Compound & Case & Functional & Remark & Binding energy offset of the titanium 2p3/2 photoemission peak from the substrate's own peak [eV] \\
\hline
clean TiN(100) & surface Ti atom (bonded to 5 N, and to Cl of the adsorbate; level with the adsorbate-free surface's top heavy atom; one of 4 alike) beside intact adsorbed TaCl5, surface coverage 0.86 nm⁻² & PBEsol ΔSCF on r2SCAN+rVV10 geometries & its lab check passed, but had no case like this & 0.16 \\